Within PBEsol, rhombohedral AuPd2Ta in R-3m is found to have a mean atomic volume of 15.9 A^3/atom.

orthorhombic AlIn5P5Sb in Pmm2 (+2% uniaxial strain along [100]) was studied in PBEsol, where its mean atomic volume equals 26.0 A^3/atom.

Within HSE06, Ca3SnF2 in Cmcm (at 2 GPa) is found to have a mean atomic volume of 22.2 A^3/atom.

Within PBEsol, BaCaRh4In2 in P2/m (+1.2% biaxial strain in the (001) plane) is found to have a mean atomic volume of 24.0 A^3/atom.

tetragonal Bi2Ni9Zn in P4/mmm was studied in r2SCAN-L, where its mean atomic volume equals 13.0 A^3/atom.

Within PBEsol, orthorhombic Ge2NiY in Cmcm is found to have a mean atomic volume of 17.2 A^3/atom.

Within rVV10, monoclinic C8H2F4S4 in C2/m (at 4.5 GPa) is found to have a mean atomic volume of 13.4 A^3/atom.

orthorhombic La2Sn2Zr in Immm was studied in SevenNet-l3i5 (machine-learned potential), where its mean atomic volume equals 31.0 A^3/atom.

Within PBEsol, hexagonal AlBIn2N4 in P-6m2 is found to have a mean atomic volume of 12.1 A^3/atom.

Within SevenNet-0 (machine-learned potential), CaSnF6 in Fm-3m is found to have a mean atomic volume of 19.4 A^3/atom.

Within PBEsol, orthorhombic CMoN4Zr4 in Imm2 is found to have a mean atomic volume of 11.6 A^3/atom.

trigonal Hg3Mg3Se4Te2 in P3m1 was studied in r2SCAN0, where its mean atomic volume equals 29.5 A^3/atom.

Within PBEsol, TiCoCu in Cmcm is found to have a mean atomic volume of 12.2 A^3/atom.

monoclinic Mo3ReSe4Te4 in Pm (+0.5% uniaxial strain along [010]) was studied in r2SCAN+rVV10, where its mean atomic volume equals 23.1 A^3/atom.

Within MACE-MPA-0 (machine-learned potential), trigonal MoO6TiV in P-31c is found to have a mean atomic volume of 11.0 A^3/atom.

Within PBEsol, triclinic Nb4Ni9Ti2 in P-1 is found to have a mean atomic volume of 12.9 A^3/atom.